Computed values

compound & system & method & remark & total reaction energy per atom removed [eV] \\
\hline
α-AlF$_3$(01$\bar{1}$2) at the hexacoordinated surface site & reaction Al* + 3 F* + HI(g) → Al vacancy + AlF2I(g) + HF(g) at a top Al atom (originally bonded to 6 F), 1.92 nm² surface cell & r²SCAN+rVV10 & this method missed its lab check on which materials etch & 6.08 \\